DFT results

- Mg2CuGa8 in Cmmm, Si incorporated on the Ga sublattice (site 1 of 3), 1 out of 24: GGA-PBEsol substitutional energy 0.53 eV
- NiCuGa4 in Fmmm, Li incorporated on the Ni sublattice, 1 out of 4: GAM substitutional energy 1.12 eV
- Ti4Al in C2/c, Tl incorporated on the Al sublattice, 1 out of 6: GGA-PBEsol substitutional energy 0.85 eV
- A15 V3Ir, Rh incorporated on the Ir sublattice, 1 out of 8: PET-OMat-S (machine-learned potential) substitutional energy 0.73 eV
- Pd2B in Pnnm, In incorporated on the Pd sublattice, 1 out of 16: GGA-PBEsol substitutional energy 1.49 eV
- Sn5Ge4Si3 in P3m1, Mn incorporated on the Si sublattice (next to 3 Ge and 1 Sn), 1 out of 9: LDA (remark: doubtful) substitutional energy 1.72 eV
- Hg2Mo2O7 in P2/c, Nb incorporated on the Mo sublattice, 1 out of 8: r²SCAN (remark: doubtful: the cells may differ in a second way, such as a distortion that only some of them made, so their differences needn't come from the stated change) substitutional energy -0.58 eV
- Cd3Zn5S2Te6 in Cm, Au incorporated on the Cd sublattice (next to 1 S and 3 Te), 1 out of 6: GGA-PBEsol substitutional energy 1.22 eV
- ScRhAu2 in I4/mmm, Hf incorporated on the Sc sublattice, 1 out of 9: SOGGA (remark: doubtful: it includes the strain energy of another functional's geometry) substitutional energy -0.32 eV
- Cd4SSe3 in P3m1, Ga incorporated on the Cd sublattice (site 3 of 8), 1 out of 24: MACE-MPA-0 (machine-learned potential) substitutional energy 0.48 eV
- CaCu2O4 in Pmna, Zn incorporated on the Cu sublattice, 1 out of 8: HSE (remark: doubtful: two programs disagree under PBEsol) substitutional energy -0.19 eV
- Y3CuAl3 in P-1, Ge incorporated on the Al sublattice (next to 2 Al), 1 out of 12: GGA-PBEsol substitutional energy -1.43 eV
- AgInSnTe4 in I-4, Nb incorporated on the Sn sublattice, 1 out of 5: PET-OMat-S (machine-learned potential) substitutional energy 0.41 eV
- tetragonal ZnV2O4, Cr incorporated on the vanadium sublattice, 1 out of 8: HSE (remark: doubtful: it includes the strain energy of another functional's geometry) substitutional energy 0.99 eV
- HfPd6Ag in P4/mmm, Au substituting for Pd (next to 4 Ag and 8 Pd), 1 in 24: r²SCAN substitutional energy -0.27 eV
- Ni2AuSn in I4/mmm, As incorporated on the Sn sublattice, 1 out of 8: r²SCAN substitutional energy 0.47 eV